r2SCAN+rVV10 gives the reaction C-H* + RuO4 → C-(RuO4·H)* at a full inhibitor layer of (dimethylamino)dimethyl(octyl)silane (bound by SiMe2(nOct)(NMe2) + H* → SiC10H23* + C2H7N; 0.7 per nm²) on methyl-terminated amorphous SiO$_2$ with residual OH (2.8 Si-CH$_3$ and 1.4 OH per nm²), a model of SiOCH (cell footprint 1.45 nm²) (remark: an unconfirmed saddle; one patch of a glass that a learned potential made; the slab may have a lower form) a H–O distance of the forming or breaking bond in the activated complex of 1.11 Å, an O–C distance of the forming or breaking bond in the activated complex of 2.31 Å and a C–H distance of the forming or breaking bond in the activated complex of 1.48 Å.